| Compound | Symmetry | Case | Functional | Remark | Result |
|---|---|---|---|---|---|
| Mn3S4 | Fd-3m | +3.6% biaxial strain in the (111) plane | DFT (PBE) | - | DOS within ~0.4 eV of E_F 0.578 states/eV per atom; spin polarization near the Fermi level 65.64 %; maximum atom-resolved spin moment 3.830 μB |
| Cd₄TeS₃ | #215 | uniaxial strain ε = +0.8% along [111] | PBE+D3(BJ) | - | hole effective mass (harmonic mean over directions) 0.233 m_0 |
| SnMgO2 | P4/nmm | - | DFT-LDA | doubtful: it includes the strain energy of another functional's geometry | E_f -1.98 eV per atom |
| Hf₃Zr₃N₄ | #12 | - | PET-OMAD-S (machine-learned potential) | without LO-TO splitting | highest Γ-point phonon frequency 535 1/cm |